First-principles data

Task: estimate the DFT (r2SCAN) result for Ga2Ni6Y3(3 1 0) [Im-3m, cubic] (without spin polarization).
Answer: surface energy γ 1.65 J/m^2

Task: estimate the DFT (r2SCAN) result for the (130) surface of Pd5Sn2 [Ibam].
Answer: work function φ 4.67 eV

Q: What does DFT (r2SCAN) give for FeO6SrTe [C2, monoclinic]?
A: The cell volume per atom is 13.7 Å³ per atom.

Q: What does DFT (r2SCAN) give for Al2Ga2Pr [I4/mmm, tetragonal] (remark: 4f moments left out)?
A: The total magnetic moment per atom is 0.00 μ_B/atom.

Task: estimate the DFT (r2SCAN) result for N4Sc3Ti [R-3m, rhombohedral].
Answer: D_calc 4.59 g/cm^3, decomposition energy (negative if stable) 3 meV per atom, cohesive energy (E_coh) 6.61 eV per atom and N(E_F) 0.17 per eV per atom

Q: What does DFT (r2SCAN) give for SbSe3Y [P21/m, monoclinic]?
A: The formation energy is -1.21 eV per atom.

Q: What does DFT (r2SCAN) give for CeRuB2 [Pnma]?
A: The D_calc is 8.52 g/cm^3, the decomposition energy (negative if stable) is -5 meV per atom, the cohesive energy (E_coh) is 6.28 eV per atom and the N(E_F) is 0.21 per eV per atom.

Task: estimate the hybrid DFT (HSE06) result for Mg32C15Sb [Im-3m].
Answer: cell volume per atom 13.9 Å³ per atom